Zn4BiAs2 (space group P1) by DFT (PBEsol) -> DOS within ~0.4 eV of EF 0.258 states/eV per atom
Ca3SnF2 (space group Cmcm, #63) by AM05 (remark: doubtful) -> hole effective mass mh* harmonically averaged over directions 0.490 m₀